Simulation summary

When N_O in Nb2O2(SO4)3 in Pna21 (Wyck. 4a, frac. coords. 0.21 0.47 0.04) is calculated with HSE06 hybrid DFT, the transition level ε(3+/2+) measured from the VBM is 0.07 eV, the transition level ε(3+/2+) measured down from the CBM is 4.68 eV, the transition level ε(2+/1+) measured from the VBM is 1.74 eV, the transition level ε(2+/1+) measured down from the CBM is 3.01 eV, the transition level ε(1+/0) measured from the VBM is 2.02 eV and the transition level ε(1+/0) measured down from the CBM is 2.73 eV.